First-principles data

Task: estimate the r2SCAN+rVV10 result for AgGe<sub>5</sub>Te<sub>6</sub> (No. 12).
Answer: density of states at the Fermi energy including spin-orbit interaction 0.40 per eV per atom

Q: What does r²SCAN give for Ba<sub>2</sub>ZnP<sub>6</sub>O<sub>28</sub> (No. 15)?
A: The V<sub>zz</sub>(Ba) is -9.13 ×10²¹ V/m², the asymmetry parameter of the electric field gradient at Ba is 0.26, the Ba quadrupolar coupling constant C<sub>Q</sub> (absolute value) is 52.1 MHz, the highest Ba NQR frequency is 26.3 MHz, the V<sub>zz</sub>(Zn) is -19.4 ×10²¹ V/m² and the asymmetry parameter of the electric field gradient at Zn is 0.09.